[r²SCAN] Bi1 Li1 Mo1 O6 (Imma, #74): orientationally averaged effective hole mass (harmonic average) = 3.388 m₀
[PBEsol+D3] Ge6 Pb1 Si1 (Amm2, #38), -0.8% axial strain in the [010] direction: E_strain = 0.446 meV per atom, applied uniaxial stress (σ > 0 for tension) = -0.799 GPa
[PBE+D3(BJ)] S3 Sb2 (R-3m, #166) (remark: doubtful: the gap is so narrow that the bands may be inverted): electron effective mass = 0.17 m₀
[PET-MAD-S 1.6 (machine-learned potential)] ordered Ba0.5Sr0.5F2 (P4/mmm, #123): atomic volume = 17.9 Å³ per atom
[BLYP] Bi1 Sb3 Te6, sheet: calculated band gap = 0.89 eV
[HSE06@PBE] InGa2P3 (Cc): calculated minimum vertical band gap = 2.380 eV
[PET-OMat-S (machine-learned potential)] SrLi4CTe (R3m), at 9 GPa (remark: without LO-TO splitting): maximum zone-center phonon frequency (no LO-TO splitting) = 573 1/cm
[GGA-PBEsol] In1 Mo1 S8 Sn1 Y1 (I-4m2, #119), at 4.5 GPa: atomic volume = 23.2 Å³ per atom
[r²SCAN] MgNi2P (Pnma): average DOS within approximately ±0.4 eV of the Fermi level = 0.366 states/eV per atom
[PBE+D3(BJ)] Mo1 Se4 Te4 W3 (Pmm2, #25), -3% axial strain in the [001] direction: electron effective mass = 0.54 m₀
[DFT-LDA] B2 Nb1 O8 Ta1 (I-4m2, #119): bulk modulus B0 = 302 GPa
[PET-OMat-S (machine-learned potential)] ZrTiPb2 (Pmma): formation energy = 0.00 eV/atom